First-principles data

tetragonal intermetallic CrAl₈ [I4/mmm]
functional: HSE06
calculated band gap: 0.0 eV

rhombohedral ZnPb₄S₄Se [R3m]
functional: HSE06
calculated band gap: 1.0 eV